crystal & space group & theory & remark & energy of mixing from Hf3SSe3Te2 and Zr3SSe3Te2 in the Cm structure [meV/atom] \\
\hline
HfZr2SSe3Te2 & Cm & optB88-vdW & doubtful: it includes the strain energy of another functional's geometry & -3.869 \\